DFT results

amorphous phase of InGaZnO4 (270 K/ps quench), In atom (neighbours O at 2.01, 2.11, 2.15, 2.19 and 2.37 Å; nearest metal Ga at 3.00 Å; 2.38 Å from the defect) at an O vacancy (charge +2; the missing O was bonded to 1 In, 1 Ga and 2 Zn; nearest metals Ga at 2.2 Å, In at 2.4 Å, Zn at 2.7 Å, Zn at 2.9 Å and Ga at 3.3 Å) by r2SCAN (remark: such values missed their lab check, which had only other elements; a learned potential made the glass; the sign means little, as η is near 1) => ¹¹⁵In NMR quadrupolar coupling parameter C_Q 370 MHz, quadrupolar asymmetry 0.98